Simulation summary

CaCd2Sb2 (P-3m1) by r2SCAN+rVV10 -> bulk modulus 47 GPa
NiTa2O6 (P42/mnm) by r2SCAN -> bulk modulus 210 GPa
Ag2IrO4 (P2/m) by r2SCAN -> bulk modulus 32 GPa
RuZn15Sn16Sb32 (P-4) by PBEsol -> bulk modulus 47 GPa